τ-boride Ti3Ni20B6: calculated and measured properties

Lattice constant a. Calculations give 10.51 Å with GGA-PBE. Experiment gives 10.577 Å (Cr23C6 type (tau)).